First-principles data

r2SCAN+rVV10 run on a-SiO2 with a low mass density, one CH4 molecule, at one cell's bottleneck, in a ring of 9 Si and 9 O atoms, centred 2.6 Å from the nearest atom of the undisturbed glass, closest contact H to O 2.38 Å (remark: the glass is a bond-switching model) finished: length of the hop over the barrier = 4.8 Å, largest net move of an atom of the glass in the hop over the barrier = 0.0 Å, barrier of that single hop from its shallower side (at coarser settings) = 0.47 eV, barrier of that single hop from its deeper side (at coarser settings) = 0.48 eV